First-principles data

Calculations on trigonal CsF₆Fe₃O₆Se₂ (P3̄m1) with HSE yield a calculated lowest direct bandgap of 3.82 eV.
Calculations on triclinic Ag₁₀Ge₃S₁₁ (P1̄) with HSE yield a calculated lowest direct bandgap of 2.08 eV and a calculated band gap with SOC of 1.82 eV.